* InGaZnO4 (IGZO) (#10), Si at the Ga position complexed with a Zn vacancy, Ga and Zn ordered in rows, charge -1, C1 symmetry, local vibrational mode: the highest of 4, mainly a stretch of O-Si: RPBE at r2SCAN's lattice (remark: its lab check passed, but had no case like this) vibrational frequency in the harmonic approximation 926 1/cm
* hydroxylated monoclinic HfO2(-111) slab carrying 2.3 bridging and 2.3 terminal OH groups per square nanometer, band of the bend of OH bonded to two Hf (the 3rd highest in wavenumber of 3 such; one mode per cell) at the reacting site after the step OH* + EtSH → SEt* + H2O, A_cell = 1.3 nm²: PBEsol (remark: such values missed their lab check in r2SCAN+rVV10; the product may have lower forms) vibrational frequency in the harmonic approximation 772 1/cm
* SiO2 (amorphous, surface OH: 4.1 nm⁻²), loss peak (mostly the O-H stretch of hydrogen-bonded OH bonded to Si) in the infrared difference spectrum (after less before, reacting groups only, field normal to the surface, 20 cm-1 line width) of the step O-H* + (O)2HfCl2* → (O)3HfCl* + HCl (earlier: HfCl4 binds at O-H and loses Cl as HCl, then the grafted group loses Cl as HCl to another O-H), A_cell = 1.5 nm²: r2SCAN+rVV10 (remark: such values missed their lab check in r2SCAN+rVV10; one small patch, and a learned potential made the glass; the product may have lower forms) vibrational frequency in the harmonic approximation 3611 1/cm
* diamond cubic Si (Fd-3m), B on Si's site next to interstitial C, charge 0, C2v symmetry, local vibrational mode: the 2nd highest of 4: HSE06 at r2SCAN's lattice harmonic mode frequency ω (64-site supercell, Brillouin zone sampled at one point) 807 1/cm